{"compound": "WMoRh2", "space_group": "P4/mmm", "method": "PET-OMat-S (machine-learned potential)", "isotropic shear modulus μ (Hill approximation) [GPa]": 140.9, "aggregate Young's modulus Y (VRH) [GPa]": 360.2, "elastic stiffness coefficient c11 [GPa]": 538.8, "elastic stiffness coefficient c12 [GPa]": 95.34, "elastic stiffness coefficient c13 [GPa]": 179.6, "elastic stiffness coefficient c33 [GPa]": 444.6}
{"compound": "Sc2AlGaN4", "space_group": "Pm", "system": "1 + 1 superlattice", "method": "MACE-MPA-0 (machine-learned potential)", "isotropic shear modulus μ (Hill approximation) [GPa]": 48.28, "aggregate Young's modulus Y (VRH) [GPa]": 130.3, "highest phonon frequency at q = 0 for the cell used in the calculation [cm⁻¹]": 627.6, "Voigt-Reuss-Hill Poisson ratio ν_VRH": 0.350, "longitudinal acoustic velocity (polycrystalline average) [km s⁻¹]": 7.281, "shear sound speed (polycrystalline) [km s⁻¹]": 3.498}
{"compound": "FeCoPt6", "space_group": "Fm-3m", "system": "SL with (m, n) = (1, 1)", "method": "EAM (force field)", "isotropic shear modulus μ (Hill approximation) [GPa]": 79.21, "aggregate Young's modulus Y (VRH) [GPa]": 217.1, "Voigt-Reuss-Hill Poisson ratio ν_VRH": 0.370, "longitudinal acoustic velocity (polycrystalline average) [km s⁻¹]": 4.478, "shear sound speed (polycrystalline) [km s⁻¹]": 2.033, "elastic Debye temperature θ_D [K]": 283.7}
{"compound": "Ir2Co3Ni3", "space_group": "Pmn21", "system": "SL with (m, n) = (2, 2)", "method": "SevenNet-0 (machine-learned potential)", "isotropic shear modulus μ (Hill approximation) [GPa]": 62.77, "aggregate Young's modulus Y (VRH) [GPa]": 169.5, "Voigt-Reuss-Hill Poisson ratio ν_VRH": 0.350, "longitudinal acoustic velocity (polycrystalline average) [km s⁻¹]": 4.583, "shear sound speed (polycrystalline) [km s⁻¹]": 2.201, "elastic Debye temperature θ_D [K]": 323.5}
{"compound": "CsGdSeS", "space_group": "P2/m", "system": "SL with (m, n) = (1, 1)", "method": "MACE-MPA-0+D3(BJ) (machine-learned potential)", "isotropic shear modulus μ (Hill approximation) [GPa]": 23.68, "aggregate Young's modulus Y (VRH) [GPa]": 58.69, "Voigt-Reuss-Hill Poisson ratio ν_VRH": 0.239, "longitudinal acoustic velocity (polycrystalline average) [km s⁻¹]": 3.582, "shear sound speed (polycrystalline) [km s⁻¹]": 2.097, "elastic Debye temperature θ_D [K]": 220.5}
{"compound": "Fe4Al3Si", "space_group": "P4/mmm", "method": "MACE-MPA-0 (machine-learned potential)", "isotropic shear modulus μ (Hill approximation) [GPa]": 108.6, "aggregate Young's modulus Y (VRH) [GPa]": 269.4, "elastic stiffness coefficient c11 [GPa]": 295.3, "elastic stiffness coefficient c12 [GPa]": 123.5, "elastic stiffness coefficient c13 [GPa]": 127.6, "elastic stiffness coefficient c33 [GPa]": 221.4}
{"compound": "Ti4Ir", "space_group": "I4/m", "method": "MACE-MPA-0 (machine-learned potential)", "isotropic shear modulus μ (Hill approximation) [GPa]": 52.70, "aggregate Young's modulus Y (VRH) [GPa]": 142.5, "elastic stiffness coefficient c11 [GPa]": 222.7, "elastic stiffness coefficient c12 [GPa]": 126.0, "elastic stiffness coefficient c13 [GPa]": 128.9, "elastic stiffness coefficient c33 [GPa]": 233.9}
{"compound": "VZnAlGa", "space_group": "Pmm2", "system": "SL with (m, n) = (2, 2)", "method": "PET-OMAD-S (machine-learned potential)", "isotropic shear modulus μ (Hill approximation) [GPa]": 75.60, "aggregate Young's modulus Y (VRH) [GPa]": 188.2, "Voigt-Reuss-Hill Poisson ratio ν_VRH": 0.245, "longitudinal acoustic velocity (polycrystalline average) [km s⁻¹]": 5.958, "shear sound speed (polycrystalline) [km s⁻¹]": 3.464, "elastic Debye temperature θ_D [K]": 474.3}
{"compound": "BaSr3In4As2P2", "space_group": "Cm", "system": "SL with (m, n) = (2, 2)", "method": "PET-MAD-S 1.6 (machine-learned potential)", "isotropic shear modulus μ (Hill approximation) [GPa]": 19.71, "aggregate Young's modulus Y (VRH) [GPa]": 49.69, "Voigt-Reuss-Hill Poisson ratio ν_VRH": 0.261, "longitudinal acoustic velocity (polycrystalline average) [km s⁻¹]": 3.571, "shear sound speed (polycrystalline) [km s⁻¹]": 2.032, "elastic Debye temperature θ_D [K]": 213.9}
{"compound": "Cu4InSb", "space_group": "F-43m", "method": "MACE-MPA-0 (machine-learned potential)", "isotropic shear modulus μ (Hill approximation) [GPa]": 28.00, "aggregate Young's modulus Y (VRH) [GPa]": 75.60, "elastic stiffness coefficient c11 [GPa]": 107.1, "elastic stiffness coefficient c12 [GPa]": 72.39, "elastic stiffness coefficient c44 [GPa]": 38.57, "Voigt-Reuss-Hill Poisson ratio ν_VRH": 0.350}
{"compound": "zinc carbodiimide", "space_group": "R-3m", "method": "rVV10", "isotropic shear modulus μ (Hill approximation) [GPa]": 31.52, "aggregate Young's modulus Y (VRH) [GPa]": 86.47, "elastic stiffness coefficient c11 [GPa]": 143.5, "elastic stiffness coefficient c12 [GPa]": 66.66, "elastic stiffness coefficient c13 [GPa]": 75.27, "elastic stiffness coefficient c33 [GPa]": 376.4}
{"compound": "CsAuSeS", "space_group": "Pmc21", "system": "2 + 2 superlattice", "method": "MACE-MPA-0 (machine-learned potential)", "isotropic shear modulus μ (Hill approximation) [GPa]": 8.90, "aggregate Young's modulus Y (VRH) [GPa]": 23.13, "highest phonon frequency at q = 0 for the cell used in the calculation [cm⁻¹]": 296.4, "Voigt-Reuss-Hill Poisson ratio ν_VRH": 0.299, "longitudinal acoustic velocity (polycrystalline average) [km s⁻¹]": 2.384, "shear sound speed (polycrystalline) [km s⁻¹]": 1.276}
{"compound": "Hf2Sc2IrNi2Zn", "space_group": "R3m", "system": "SL with (m, n) = (4, 4)", "method": "MACE-MPA-0 (machine-learned potential)", "isotropic shear modulus μ (Hill approximation) [GPa]": 43.79, "aggregate Young's modulus Y (VRH) [GPa]": 116.9, "Voigt-Reuss-Hill Poisson ratio ν_VRH": 0.335, "longitudinal acoustic velocity (polycrystalline average) [km s⁻¹]": 4.208, "shear sound speed (polycrystalline) [km s⁻¹]": 2.098, "elastic Debye temperature θ_D [K]": 271.8}
{"compound": "FeCoPd3", "space_group": "R3m", "method": "EAM (force field)", "isotropic shear modulus μ (Hill approximation) [GPa]": 58.29, "aggregate Young's modulus Y (VRH) [GPa]": 158.3, "elastic stiffness coefficient c11 [GPa]": 287.2, "elastic stiffness coefficient c12 [GPa]": 148.4, "elastic stiffness coefficient c13 [GPa]": 126.7, "elastic stiffness coefficient c33 [GPa]": 298.3}
{"compound": "Zr2TaBi", "space_group": "P4/mmm", "method": "PET-MAD-S 1.6 (machine-learned potential)", "isotropic shear modulus μ (Hill approximation) [GPa]": 46.76, "aggregate Young's modulus Y (VRH) [GPa]": 122.0, "elastic stiffness coefficient c11 [GPa]": 172.2, "elastic stiffness coefficient c12 [GPa]": 83.78, "elastic stiffness coefficient c13 [GPa]": 73.67, "elastic stiffness coefficient c33 [GPa]": 140.2}
{"compound": "WPt", "space_group": "Pmma", "method": "SevenNet-0 (machine-learned potential)", "isotropic shear modulus μ (Hill approximation) [GPa]": 49.03, "aggregate Young's modulus Y (VRH) [GPa]": 139.9, "Voigt-Reuss-Hill Poisson ratio ν_VRH": 0.427, "longitudinal acoustic velocity (polycrystalline average) [km s⁻¹]": 4.375, "shear sound speed (polycrystalline) [km s⁻¹]": 1.560, "elastic Debye temperature θ_D [K]": 211.2}
{"compound": "AgCuAuInBi2", "space_group": "Pmm2", "system": "SL with (m, n) = (1, 1)", "method": "PET-OMat-S (machine-learned potential)", "isotropic shear modulus μ (Hill approximation) [GPa]": 13.21, "aggregate Young's modulus Y (VRH) [GPa]": 36.90, "highest phonon frequency at q = 0 for the cell used in the calculation [cm⁻¹]": 135.8, "Voigt-Reuss-Hill Poisson ratio ν_VRH": 0.397, "longitudinal acoustic velocity (polycrystalline average) [km s⁻¹]": 2.756, "shear sound speed (polycrystalline) [km s⁻¹]": 1.140}
{"compound": "MnRhZn2", "space_group": "P4/mmm", "method": "MACE-MPA-0 (machine-learned potential)", "isotropic shear modulus μ (Hill approximation) [GPa]": 51.31, "aggregate Young's modulus Y (VRH) [GPa]": 136.9, "elastic stiffness coefficient c11 [GPa]": 195.9, "elastic stiffness coefficient c12 [GPa]": 122.7, "elastic stiffness coefficient c13 [GPa]": 122.9, "elastic stiffness coefficient c33 [GPa]": 140.8}
{"compound": "BaSrFeRuO6", "space_group": "F-43m", "system": "SL with (m, n) = (1, 1)", "method": "PET-OMat-S (machine-learned potential)", "remark": "not the ground state", "isotropic shear modulus μ (Hill approximation) [GPa]": 80.45, "aggregate Young's modulus Y (VRH) [GPa]": 204.2, "highest phonon frequency at q = 0 for the cell used in the calculation [cm⁻¹]": 698.9, "Voigt-Reuss-Hill Poisson ratio ν_VRH": 0.269, "longitudinal acoustic velocity (polycrystalline average) [km s⁻¹]": 6.422, "shear sound speed (polycrystalline) [km s⁻¹]": 3.610}
{"compound": "Rh6CoNi", "space_group": "Pmma", "system": "2 + 2 superlattice", "method": "MACE-MPA-0 (machine-learned potential)", "isotropic shear modulus μ (Hill approximation) [GPa]": 128.3, "aggregate Young's modulus Y (VRH) [GPa]": 329.1, "Voigt-Reuss-Hill Poisson ratio ν_VRH": 0.283, "longitudinal acoustic velocity (polycrystalline average) [km s⁻¹]": 6.143, "shear sound speed (polycrystalline) [km s⁻¹]": 3.381, "elastic Debye temperature θ_D [K]": 470.1}
{"compound": "Mg4NiPdAl2", "space_group": "P-6m2", "system": "SL with (m, n) = (1, 1)", "method": "EAM (force field)", "isotropic shear modulus μ (Hill approximation) [GPa]": 16.45, "aggregate Young's modulus Y (VRH) [GPa]": 45.46, "highest phonon frequency at q = 0 for the cell used in the calculation [cm⁻¹]": 312.5, "Voigt-Reuss-Hill Poisson ratio ν_VRH": 0.382, "longitudinal acoustic velocity (polycrystalline average) [km s⁻¹]": 5.057, "shear sound speed (polycrystalline) [km s⁻¹]": 2.213}
{"compound": "BaSrAu2P2", "space_group": "Pmm2", "system": "SL with (m, n) = (2, 2)", "method": "SevenNet-l3i5 (machine-learned potential)", "isotropic shear modulus μ (Hill approximation) [GPa]": 17.13, "aggregate Young's modulus Y (VRH) [GPa]": 46.39, "Voigt-Reuss-Hill Poisson ratio ν_VRH": 0.354, "longitudinal acoustic velocity (polycrystalline average) [km s⁻¹]": 3.190, "shear sound speed (polycrystalline) [km s⁻¹]": 1.517, "elastic Debye temperature θ_D [K]": 173.0}
{"compound": "NbAlCo4", "space_group": "Pmma", "system": "SL with (m, n) = (2, 2)", "method": "PET-OMat-S (machine-learned potential)", "isotropic shear modulus μ (Hill approximation) [GPa]": 73.01, "aggregate Young's modulus Y (VRH) [GPa]": 193.4, "Voigt-Reuss-Hill Poisson ratio ν_VRH": 0.325, "longitudinal acoustic velocity (polycrystalline average) [km s⁻¹]": 5.932, "shear sound speed (polycrystalline) [km s⁻¹]": 3.022, "elastic Debye temperature θ_D [K]": 436.6}
{"compound": "Sr2RuNbO6", "space_group": "Fm-3m", "method": "SevenNet-l3i5 (machine-learned potential)", "isotropic shear modulus μ (Hill approximation) [GPa]": 64.39, "aggregate Young's modulus Y (VRH) [GPa]": 171.7, "elastic stiffness coefficient c11 [GPa]": 303.2, "elastic stiffness coefficient c12 [GPa]": 105.3, "elastic stiffness coefficient c44 [GPa]": 47.97, "Voigt-Reuss-Hill Poisson ratio ν_VRH": 0.333}
{"compound": "LaScAl2O6", "space_group": "P4/mmm", "system": "1 + 1 superlattice", "method": "MACE-MPA-0 (machine-learned potential)", "isotropic shear modulus μ (Hill approximation) [GPa]": 104.3, "aggregate Young's modulus Y (VRH) [GPa]": 266.3, "Voigt-Reuss-Hill Poisson ratio ν_VRH": 0.277, "longitudinal acoustic velocity (polycrystalline average) [km s⁻¹]": 7.952, "shear sound speed (polycrystalline) [km s⁻¹]": 4.417, "elastic Debye temperature θ_D [K]": 671.6}
{"compound": "Pb2SeS", "space_group": "P4/mmm", "system": "SL with (m, n) = (1, 1)", "method": "PET-MAD-S 1.6 (machine-learned potential)", "isotropic shear modulus μ (Hill approximation) [GPa]": 24.96, "aggregate Young's modulus Y (VRH) [GPa]": 64.55, "Voigt-Reuss-Hill Poisson ratio ν_VRH": 0.293, "longitudinal acoustic velocity (polycrystalline average) [km s⁻¹]": 3.319, "shear sound speed (polycrystalline) [km s⁻¹]": 1.795, "elastic Debye temperature θ_D [K]": 196.0}
{"compound": "TaTiCo2Pt2Al2", "space_group": "Pmm2", "system": "SL with (m, n) = (1, 1)", "method": "MACE-MPA-0 (machine-learned potential)", "isotropic shear modulus μ (Hill approximation) [GPa]": 67.00, "aggregate Young's modulus Y (VRH) [GPa]": 181.1, "highest phonon frequency at q = 0 for the cell used in the calculation [cm⁻¹]": 340.8, "Voigt-Reuss-Hill Poisson ratio ν_VRH": 0.351, "longitudinal acoustic velocity (polycrystalline average) [km s⁻¹]": 5.016, "shear sound speed (polycrystalline) [km s⁻¹]": 2.403}
{"compound": "Hf2Zr3Rh", "space_group": "R-3m", "method": "SevenNet-0 (machine-learned potential)", "isotropic shear modulus μ (Hill approximation) [GPa]": 14.97, "aggregate Young's modulus Y (VRH) [GPa]": 42.92, "elastic stiffness coefficient c11 [GPa]": 111.2, "elastic stiffness coefficient c12 [GPa]": 91.48, "elastic stiffness coefficient c13 [GPa]": 104.4, "elastic stiffness coefficient c33 [GPa]": 202.4}
{"compound": "Ta3Ti3Ge2", "space_group": "R32", "system": "1 + 1 superlattice", "method": "PET-MAD-S 1.6 (machine-learned potential)", "isotropic shear modulus μ (Hill approximation) [GPa]": 63.65, "aggregate Young's modulus Y (VRH) [GPa]": 164.9, "highest phonon frequency at q = 0 for the cell used in the calculation [cm⁻¹]": 298.6, "Voigt-Reuss-Hill Poisson ratio ν_VRH": 0.295, "longitudinal acoustic velocity (polycrystalline average) [km s⁻¹]": 4.555, "shear sound speed (polycrystalline) [km s⁻¹]": 2.454}
{"compound": "Zr2InGa", "space_group": "Cmmm", "method": "MACE-MPA-0 (machine-learned potential)", "isotropic shear modulus μ (Hill approximation) [GPa]": 43.16, "aggregate Young's modulus Y (VRH) [GPa]": 113.0, "highest phonon frequency at q = 0 for the cell used in the calculation [cm⁻¹]": 212.1, "Voigt-Reuss-Hill Poisson ratio ν_VRH": 0.309, "longitudinal acoustic velocity (polycrystalline average) [km s⁻¹]": 4.598, "shear sound speed (polycrystalline) [km s⁻¹]": 2.418}
{"compound": "HfBiSb", "space_group": "P4/nmm", "system": "SL with (m, n) = (1, 1)", "method": "PET-MAD-S 1.6 (machine-learned potential)", "isotropic shear modulus μ (Hill approximation) [GPa]": 32.63, "aggregate Young's modulus Y (VRH) [GPa]": 86.61, "elastic stiffness coefficient c11 [GPa]": 118.1, "elastic stiffness coefficient c12 [GPa]": 90.83, "elastic stiffness coefficient c13 [GPa]": 44.49, "elastic stiffness coefficient c33 [GPa]": 156.5}
{"compound": "BaSrPb4", "space_group": "P21/m", "system": "2 + 2 superlattice", "method": "PET-OMAD-S (machine-learned potential)", "remark": "doubtful: it relaxed to a cell whose proportions differ from the given one's by over 8%", "isotropic shear modulus μ (Hill approximation) [GPa]": 12.42, "aggregate Young's modulus Y (VRH) [GPa]": 32.68, "Voigt-Reuss-Hill Poisson ratio ν_VRH": 0.316, "longitudinal acoustic velocity (polycrystalline average) [km s⁻¹]": 2.359, "shear sound speed (polycrystalline) [km s⁻¹]": 1.224, "elastic Debye temperature θ_D [K]": 124.5}